- Sc₂Pt₁₀SbAs (#139): vdW-DF3-opt1 mixing energy relative to ScPt₅Sb and ScPt₅As in the P4/mmm structure 12.29 meV per atom
- Ga₅Al₂PAs₆ (#119), antimony on the arsenic site (site 2 of 3), 1 of 12 replaced: HSE06 computed maximum gap around the Fermi energy 1.513 eV, computed energy gap between occupied and unoccupied states 1.513 eV